First-principles data

Si–N bond-breaking reaction between NH<sub>2</sub>O⁻ and a cluster mimicking silicon nitride (Si(NHSiH<sub>3</sub>)<sub>2</sub>F-NHSiH<sub>3</sub>) under aqueous conditions, 3 further explicit waters, etchant at 1 mol/L, associative path / B3LYP-D4/C-PCM (remark: this method missed its lab check; ωB97M-V's Si-N barriers are far below those from measured etch rates) / rise in G at 25 °C evaluated between the same two points as the ωB97M-V barrier 54.3 kJ/mol
amorphous SiO2 with 4.1 OH per nm², tricarbonyl(2,3-dimethylbutadiene)ruthenium adsorbed on a full inhibitor layer of acetic acid (bound by AcOH + OH* → C2H3O2* + H2O; 3.4 per nm²), less one molecule per cell,, 1.45 nm² cell, gas at 10 Pa / transition-state theory on optB88-vdW//r²SCAN+rVV10 (remark: not checked against measurements; one patch of a glass that a learned potential made; the slab has a lower form; with estimated vibrations) / log10 of the fractional coverage of physisorbed or chemisorbed intact molecules in equilibrium with the gas at 250 °C, not counting reactions -6.0
cyclo[CH<sub>2</sub>CH<sub>2</sub>CH<sub>2</sub>CH<sub>2</sub>CH<sub>2</sub>]* ⟶ cyclo[CH<sub>2</sub>CH<sub>2</sub>CH<sub>2</sub>CH<sub>2</sub>CH]* + H* on NiSi<sub>2</sub>(111) with Si termination / RPBE//rev-vdW-DF2 / transition-state energy referenced to the vapour-phase reactant 1.90 eV
P–O scission by HF<sub>2</sub>⁻(aq) in PO(OH)<sub>2</sub>-OPO(OH)<sub>2</sub> (PSG cluster model), 3 further explicit waters, etchant at 1 mol/L, associative path / r²SCAN-D4/SMD//B3LYP-D4 (remark: this method missed its lab check; in ωB97M-V/SMD it lies below a neighboring minimum, so is no barrier from that side) / Gibbs free energy change from the isolated reactants to the second transition state (hydrogen transfer) at 25 °C -10.2 kJ/mol
isolated Au⁰–Hg⁰ atom pair, lowest electronic state found, classical scattering by the repulsive part of the potential, Au striking Hg at rest, by laboratory energy / scalar-relativistic r²SCAN (remark: not checked against measurements) / stopping cross section due to elastic nuclear collisions at 198 eV 606 eV Å² / stopping cross section due to elastic nuclear collisions at 595 eV 1210 eV Å² / stopping cross section due to elastic nuclear collisions at 1982 eV 2360 eV Å² / stopping cross section due to elastic nuclear collisions at 5946 eV 4100 eV Å²
amorphous InGaZnO4 of low density (5.24 g/cm³), In atom (bonded to 4 O and 1 H; to 5 O without the defect; 1.86 Å from the defect) at an O vacancy holding one H (charge +1; as H on metal; the missing O was bonded to 1 In and 2 Zn; nearest metals Zn at 1.8 Å, In at 2.2 Å, Zn at 2.9 Å, Ga at 3.1 Å and Ga at 3.2 Å) / DFT-r2SCAN (remark: such values missed their lab check, which had only other elements; a learned potential made the glass) / C_Q(¹¹⁵In) 329 MHz / electric field gradient asymmetry parameter 0.36
the reaction cyclo[C(CHCH)CHCHCHCHCH]* + O* → cyclo[C(CHCH)CCHCHCHCH]* + OH* on Ru(10-15) / RPBE//rev-vdW-DF2 / activation barrier with respect to the separately adsorbed reactants 2.04 eV
gas-phase reaction SiH3(NsBu2) + NH3 → SiH2(NH2)(NsBu2) + H2 / r²SCAN-D4//PBE0-D3(BJ) (remark: not checked against measurements; the barrier from the reactants' complex may be much higher) / single-step enthalpy of the transition state relative to separated reactants at 298 K 135.8 kJ/mol
Zn(N(CH<sub>3</sub>)<sub>2</sub>)(ads) → Zn(ads) + N(CH<sub>3</sub>)<sub>2</sub>(ads) on Mo(110) / harmonic transition-state theory on optB88-vdW//rev-vdW-DF2 (remark: the same calculation in rev-vdW-DF2 missed its lab check on barriers; the saddle has no imaginary mode on a rigid slab; the barrier may be too low, as DFT didn't follow the whole path) / 200 °C forward rate constant, log10(k/s⁻¹) 13.0 / 300 °C forward rate constant, log10(k/s⁻¹) 13.0 / 400 °C forward rate constant, log10(k/s⁻¹) 13.1 / log10(k<sub>rev</sub>/s⁻¹) at 300 °C, per site at unit coverages 8.1
(0001) face of beta-Si<sub>3</sub>N<sub>4</sub> carrying 6.0 NH<sub>2</sub> sites and 6.0 NH sites per nm², band of the antisymmetric N-H stretch of NH2 bonded to Hf and Si (mixed with the N-H stretch of weakly hydrogen-bonded NH bonded to two Si; one mode per cell) at the reacting site after the step N-H* + Hf(NEtMe)4 → N-Hf(NEtMe)3* + HNEtMe, 1.5 nm² cell / rev-vdW-DF2 (remark: the product may have lower forms) / ⟨d⟩ of the stretching bonds 1.026 angstrom
perovskite SrHfO<sub>3</sub> with 2 substitutional Nb_Hf and 1 V_Sr in 8 formula units, lowest arrangement found, stress-free, space group P1, pseudocubic axes a ≤ b ≤ c / DFT (LDA) (remark: not checked against measurements) / lattice constant a 4.000 angstrom / unit-cell edge length b 4.008 angstrom / cell length c 4.022 angstrom / formula-unit volume 64.48 Å3 / average inter-octahedral bond angle at the shared anions 158.9 ° / maximum absolute deviation of the lattice angles α, β, γ from 90° 0.2 °
germanium, C-F pair (C<sub>Ge</sub>–F<sub>i</sub>), at the measured lattice, charge -1, atom: C with 4 Ge at 2.08 to 2.13 Å and 1 F at 2.67 Å, part of the defect / DFT-r2SCAN / QTAIM atomic charge of C in the ground state -1.14 e
adsorbed SiBr<sub>3</sub>Cl on the silicon-terminated (210) surface of TiSi (indexed with b < c < a) / detailed balance with unit sticking on optB88-vdW//rev-vdW-DF2 (remark: the same calculation in rev-vdW-DF2 missed its lab check on binding energies) / log₁₀ of the desorption rate coefficient in s⁻¹ at 200 °C 8.5 / log₁₀ of the desorption rate coefficient in s⁻¹ at 300 °C 9.9 / log₁₀ of the desorption rate coefficient in s⁻¹ at 400 °C 10.8
amorphous In-Ga-Zn oxide (In:Ga:Zn = 1:1:2), Zn atom (bonded to 3 O; to 4 O without the defect; 2.62 Å from the defect) at an O vacancy holding one H (charge -1; as H on metal; the missing O was bonded to 1 Ga and 2 Zn; nearest metals Ga at 1.8 Å, Zn at 2.0 Å, Zn at 2.6 Å, Zn at 3.2 Å and Zn at 3.7 Å) / LAK on r²SCAN geometries (remark: such values missed their lab check; a learned potential made the glass; it may ionize in a larger cell; metals trap two of the electrons, and in HSE06 such forms are almost never as stable as charge +1; includes a lasting rearrangement of the glass) / ⁶⁷Zn quadrupole coupling C_Q (eQV_zz/h) 48.3 MHz
diamond (carbon), B-B pair (B<sub>C</sub>–B<sub>C</sub>), in its lowest form at each charge / DFT-r2SCAN / lowest principal value of the force dipole tensor at defect charge q = -1, Fermi level at the top of the valence band (positive when it dilates the crystal) 6.8 eV / P<sub>2</sub> (principal elastic dipole components ordered P<sub>1</sub> ≤ P<sub>2</sub> ≤ P<sub>3</sub>, positive = expansive), q = -1, E<sub>F</sub> = E<sub>VBM</sub> 12.8 eV / elastic dipole tensor, max. principal value (q = -1, E<sub>F</sub> at VBM, > 0 for expansion) 12.8 eV
S substituting for Ru at the Σ3 (111)[1-10] symmetric tilt grain boundary in CsCl-type RuAl, 3.24 solute atoms per nm² / DFT-r2SCAN / minimum S-Ru distance 2.27 angstrom / minimum S-Al distance 2.58 angstrom / Bader charge q<sub>B</sub> of the S impurity -1.24 e / dilation normal to the GB plane relative to the clean GB 0.05 angstrom
lone K adatom on a suspended 1T-PtSe<sub>2</sub> sheet, one layer thick, with a single Pt vacancy, where it lands from above, in a periodic sheet of 47 atoms / HSE06+rVV10 on r²SCAN+rVV10 geometries / E<sub>HOMO</sub> vs. vacuum level on the side with the atom -4.34 eV / lowest unoccupied eigenvalue aligned to the electrostatic vacuum potential on the atom's side -3.74 eV
dissociation of [Cr(HO<sub>2</sub>)<sub>2</sub>(H<sub>2</sub>O)<sub>4</sub>]⁺ into [Cr(HO<sub>2</sub>)<sub>2</sub>(OH)(H<sub>2</sub>O)<sub>3</sub>] and H⁺ in aqueous solution, ligand, in any protonation state: peroxide / PBE0-D3(BJ)/SMD//B3LYP-D4 with no outer waters and a literature proton hydration energy (remark: the same calculation in ωB97M-V/SMD missed its lab check; the method's mean absolute error on like measurements is 4.1 log units) / pK_a at 25 °C 6.0
free-standing (011) slab of monoclinic (P21/c) HfO<sub>2</sub> with 8 cation layers, with 1 × (O replaced by NH) on each face per 37 Å² cell / r²SCAN+rVV10 (remark: the same calculation in HSE06 missed its lab check; sensitive to the arrangement of H; the k-mesh can miss a band edge) / ionization energy (IE) from the bulk VBM to the mean vacuum level of the two faces 6.41 eV
C-doped InP (F-43m, 6.1×10²⁰ cm⁻³, 3.12% of In sites substituted), periodic array of neutral dopants, at the undoped r2SCAN+rVV10 lattice, site symmetry 3m, no spin-orbit coupling / LAK on r²SCAN geometries (remark: not checked against measurements; another form is close in energy, and other methods may prefer it) / theoretical mean energy of the minority-spin C p level in the gap (above the valence band edge) 1.38 eV / theoretical bottom of the minority-spin C p level in the gap (above the valence band edge) 1.34 eV / theoretical top of the minority-spin C p level in the gap (above the valence band edge) 1.42 eV / filling of the minority-spin C p level in the gap 0.0 % / share on C of the minority-spin C p level in the gap 29 %
Ir(111), with a quarter layer of O in fcc hollows (2×2), F atom (in CF; bonded to C) of reacted CF2 (split into CF (on Ir and O) and F (on Ir)), coverage 0.98 per nm² / RPBE ΔSCF on r²SCAN+rVV10 geometries (remark: its lab check passed, but had no case like this; other products may be lower) / F 1s core-level binding energy (CLBE, Fermi-level reference, aligned to one measured peak) 686.04 eV
solid Al(C9H19N)(C3HF6O)3 (C9H19N has SMILES CC1(C)CCCC(C)(C)N1, C3HF6O has SMILES [O-]C(C(F)(F)F)C(F)(F)F), molecular crystal, space group P21/c, 4 formula units per primitive cell, hypothetical packing copied from the In analogue / r²SCAN-D4//rev-vdW-DF2 (remark: the same calculation in rev-vdW-DF2 missed its lab check on differences between like compounds) / ΔE<sub>sub</sub> (static, no vibrations) 123.4 kJ/mol / enthalpy of sublimation at 298 K, estimated as the static sublimation energy minus 2RT 118.4 kJ/mol / van der Waals (D4) contribution to the static-lattice sublimation energy 72.9 kJ/mol
LaIr<sub>3</sub> (R-3m, #166), r2SCAN structure / LAK + Boltzmann transport with a constant mean free path (remark: the same calculation in r2SCAN missed its lab check) / ordinary low-field Hall coefficient R<sub>H</sub> for B ∥ a at 295 K (negative for electrons) 1.91 ×10⁻¹⁰ m³/C / low-field ordinary Hall coefficient R<sub>H</sub> at 295 K for B ∥ c 1.77 ×10⁻¹⁰ m³/C / direction-averaged ordinary low-field Hall coefficient R<sub>H</sub> at 295 K (negative for electrons) 1.86 ×10⁻¹⁰ m³/C
clean W(110), reaction [C4H9N]H* + Hf(NMe2)4 → [C4H9N]Hf(NMe2)3* + HNMe2 (Hf(NMe2)4 = tetrakis(dimethylamido)hafnium) at a full inhibitor layer of butylamine (bound by BuNH2 → C4H10N* + ½ H2; 6.1 per nm²), less one molecule per cell,, 1.48 nm² cell, gas at 10 Pa / transition-state theory on optB88-vdW//r²SCAN+rVV10 (remark: not checked against measurements; from a constrained structure, not a true saddle; with estimated vibrations) / log10[k(250 °C)/s⁻¹] for the adsorbed precursor state reacting -61.4
intermediate of the gas-phase ligand exchange Al(CH3CH(CH3)O)(CH3)2 + BH3 → AlH(CH3)2 + BH2OCH(CH3)2, singlet, with both the old and the new bonds / ωB97M-V//ωB97X-D3(BJ) (remark: not checked against measurements) / 298 K enthalpy referenced to the isolated reactants -152.2 kJ/mol
transition state of the gas-phase silylation Rh(C2H4)2Cp + SiH4 → Rh(C2H4)2(SiH3) + CpH, singlet path, step 1 of 2 / ωB97X-D3(BJ) / H-C internuclear distance for the bond formed in going from reactants to products 2.69 angstrom / Mayer bond order of the H–C bond formed in the reaction 0.00
gaseous GeH2Br2⁺, doublet, cation of: dibromogermane / ωB97X-D3(BJ) / centre-to-ligand Ge–H distance 1.513 angstrom / centre-to-ligand Ge–Br distance 2.330 angstrom / angle between two Ge–Br bonds 77 ° / Br–Ge–H angle 111 ° / angle between two Ge–H bonds 125 °
rutile cell of 16 TiO<sub>2</sub> formula units in which tin replaces 1 of the titanium atoms, stress-free, space group Fmmm, the ideal rutile cell's axes a ≤ b, single domain at 0 K and fixed strain / r²SCAN+rVV10 with PBEsol's Born charges and ε∞ (remark: this method missed its lab check; functionals disagree on whether it's polar; undoped rutile TiO2 comes out much too soft) / relative permittivity ε<sub>r</sub> in the c direction from the D–E chord between ±1 MV/cm 277 / field-induced polarization at 1 MV/cm along the c axis 24.40 μC cm⁻² / W<sub>st</sub> (1 MV/cm, E ∥ c) 9.63 J/cm³
adsorbed Ir(CH<sub>2</sub>CHCH<sub>2</sub>)<sub>3</sub> on Al/Ir-terminated IrAl(110) / rev-vdW-DF2 (remark: this method missed its lab check on binding energies) / harmonic-oscillator adsorption free energy at 10 Pa, 200 °C 0.67 eV / harmonic-oscillator adsorption free energy at 10 Pa, 300 °C 0.96 eV / harmonic-oscillator adsorption free energy at 10 Pa, 400 °C 1.25 eV
hydrogen-covered silicon (001)-2×1 surface with its in-plane lattice parameter changed by −1.5%, reaction SiH4(g) + H* → SiH3* + H2(g) (exchange with a surface group; the molecule's Si atom gives one of its own H atoms to the leaving group, and takes the surface's) at a surface Si atom, 2.29 nm² cell / RPBE//r²SCAN+rVV10 (remark: not checked against measurements) / surface reaction barrier from the adsorbed reactant, E<sub>act</sub> 2.20 eV / apparent barrier referenced to separated reactants 2.38 eV / reverse barrier height with respect to the products in their adsorbed state 2.29 eV / overall kinetic barrier for reaction and desorption (largest cumulative climb between any state and a later one) 2.38 eV
gas-phase reaction Hf(NMe2)(OH)3 → Hf(OH)3 + NMe2 / ωB97M(2)//PBE0-D3(BJ) (remark: not checked against measurements) / bond dissociation enthalpy (BDE) at 298 K 379.8 kJ/mol
monoclinic zirconia, Pt on the Zr site (Pt<sub>Zr</sub>) / DD-RSH-CAM / lowest stable charge state -4 e